First-principles data

A C atom (bonded to H, 2 C and Hf; one of 5 alike) of intact adsorbed HfCp(NMe2)3 on Mo(110) slab with a p(2×1) array of O adatoms in threefold-coordinated hollows (½ monolayer) (adsorbate coverage of 0.89 per nm²) was studied in r2SCAN ΔSCF on r2SCAN+rVV10 geometries (remark: not checked against measurements; at best metastable, as a reacted form is lower; the hole is probably overscreened in this small cell; a charge-transfer final state, so the main line may lie higher), where its core-level C 1s binding-energy shift (relative to C bonded to H, 2 C and Hf in gaseous HfCp(NMe2)3, after adding the adsorbate-free surface's work function) equals 0.18 eV and its final-state (screening) part of the C 1s shift (relative to C bonded to H, 2 C and Hf in gaseous HfCp(NMe2)3, after adding the adsorbate-free surface's work function) equals -1.29 eV. Mg_Si-C_Si in low quartz (SiO2) (charge -2, atom: C with 4 O at 1.28 to 1.46 Å, part of the defect) was studied in HSE06 ΔSCF on r2SCAN geometries (remark: such values missed their lab check), where its core-level C 1s binding-energy shift (relative to C on Si's site at charge 0) equals -2.86 eV. Within PBEsol ΔSCF on r2SCAN+rVV10 geometries, a C atom (bonded to H and C, and to Si of the surface; one of 2 alike) of intact adsorbed C2H2 on bare (100)-oriented silicon surface with asymmetric dimers in a primitive (2×2) pattern (adsorbate coverage of 0.85 per nm²) (remark: not checked against measurements; less sure, as electrons probably drifted into a level that the hole pulls down) is found to have a core-level C 1s binding-energy shift (relative to C bonded to H and C in gaseous C2H2) of -2.62 eV. A C atom (in C2H5; bonded to 3 H and C) of reacted ZnEt2 (split into C2H5Zn (on O) and C2H5 (on Al)) on amorphous Al2O3 with 7.2 OH groups/nm² (adsorbate coverage of 0.45 per nm²) was studied in r2SCAN ΔSCF on r2SCAN+rVV10 geometries (remark: not checked against measurements; one small patch, and a learned potential made the glass; the surface is metastable, as it has a lower form; other products may be lower), where its core-level C 1s binding-energy shift (relative to C bonded to 3 H and C in gaseous ZnEt2) equals -0.91 eV, its initial-state part of the C 1s shift (relative to C bonded to 3 H and C in gaseous ZnEt2) equals -0.08 eV and its final-state (screening) part of the C 1s shift (relative to C bonded to 3 H and C in gaseous ZnEt2) equals -0.83 eV. Within RPBE ΔSCF on r2SCAN+rVV10 geometries, a C atom (in C2H5; bonded to 3 H and C; one of 2 alike) of the adsorbed product of the step ZnEt* → Zn* + Et* (earlier: ZnEt2 dissociates at its bond to Et) on pristine ruthenium (0001) substrate (adsorbate coverage of 0.99 per nm²) (remark: not checked against measurements; the product may have lower forms) is found to have a core-level C 1s binding-energy shift (relative to C bonded to 3 H and C in gaseous ZnEt2, after adding the adsorbate-free surface's work function) of -0.80 eV. Within HSE06 ΔSCF on r2SCAN+rVV10 geometries, a C atom (bonded to 3 H and In, and to Hf of the surface) of intact adsorbed InMe3 on hydroxylated monoclinic HfO2(-111) surface (2.3 terminal OH/nm², 2.3 bridging OH/nm²) (adsorbate coverage of 0.76 per nm²) (remark: not checked against measurements) is found to have a core-level C 1s binding-energy shift (relative to C bonded to 3 H and In in gaseous InMe3) of -0.87 eV. Within RPBE ΔSCF on r2SCAN+rVV10 geometries, a C atom (in C6H6N; bonded to H and 2 C, and to W of the surface; C-C 1.46 to 1.47 Å, C-surface W 2.18 Å; one of 3 alike) of the adsorbed product of the step aniline → NHPh* + H* (aniline dissociates at a bond to H) on bare W(110) (coverage 0.88 per nm²) (remark: not checked against measurements; the product may have lower forms) is found to have a core-level C 1s binding-energy shift (relative to C bonded to H and 2 C in gaseous aniline, 1.39 and 1.40 Å from its heavy neighbours, after adding the adsorbate-free surface's work function) of -1.13 eV. Within RPBE ΔSCF on r2SCAN+rVV10 geometries, a C atom (bonded to 3 F and C) of intact adsorbed CF3COOH on Ir(111), with a quarter layer of O in fcc hollows (2×2) (coverage 0.98 per nm²) (remark: not checked against measurements; at best metastable, as a reacted form is lower; a bond of the surface opens) is found to have a core-level C 1s binding-energy shift (relative to C bonded to 3 F and C in gaseous CF3COOH, after adding the adsorbate-free surface's work function) of -2.32 eV.